{"formula": "Ta_2/ML-MoTe₂ (ML = monolayer)", "case": "lowest-energy flat-lying configuration", "xc": "r²SCAN+rVV10", "d_min(Ta-Ta) in the cluster [Å]": 2.50, "closest contact with a surface Te atom [Å]": 2.58, "Σq_Bader over the cluster atoms [e]": 1.08, "cluster net spin magnetic moment from Hirshfeld analysis [μB]": 0.0, "adhesion energy relative to the free cluster frozen in its supported geometry (positive = bound) [eV]": 3.64}